First-principles data

Formula & Symmetry & Method & Result & measured \\
\hline
Ba$_{2}$PdGe & P2$_{1}$/m & r²SCAN & volume per atom 32.2 Å^3/atom & - \\
Rb3TeF & Pm-3m & HSE06 & calculated minimum direct band gap 3.15 eV & - \\
Pb$_{4}$PtIr$_{3}$O$_{14}$ & R$\bar{3}$m & r²SCAN & shear modulus G 94 GPa; Young's modulus 240 GPa & - \\
Sc2S3 & P-1 & r²SCAN & mass density 2.90 g/cm3; formation energy with respect to competing phases 36 meV per atom; cohesive energy (E$_{coh}$) 5.54 eV per atom & Sc2S3 (Fddd): cohesive energy 5.71 eV per atom (heats of formation); Sc2S3 (orthorhombic, Fddd): density 2.91 g/cm³ (298 K) \\
Au$_{2}$Zr$_{6}$Ti$_{3}$N$_{8}$ & P6$_{3}$/mmc & r²SCAN & volume per atom 12.5 Å^3/atom & - \\
Ta$_{2}$Ru$_{4}$SnGe (111) & P4/mmm & r²SCAN & surface energy σ 2.12 J m-2 & - \\
AlCrTa$_{2}$O$_{8}$ (100) & Cmm2 & r²SCAN & surface energy σ 1.15 J m-2 & - \\
RhPt$_{5}$Ge$_{2}$ & P2/m & r²SCAN & ΔE$_{f}$ -0.33 eV per atom & - \\